Simulation summary

Compound  Space group  Functional  Result
triclinic Ba2Cu2AlF12  P-1, No. 2  r2SCAN  one-dimensional r.m.s. amplitude of vibration of barium atoms at 0 K 0.040 Å; one-dimensional r.m.s. amplitude of vibration of copper atoms at 0 K 0.040 Å; one-dimensional r.m.s. amplitude of vibration of aluminum atoms at 0 K 0.045 Å; one-dimensional r.m.s. amplitude of vibration of fluorine atoms at 0 K 0.063 Å
orthorhombic DyCo(CN)6·4H2O  Cmcm, No. 63  r2SCAN+rVV10 and r2SCAN  averaged LO-phonon energy E_LO 44 meV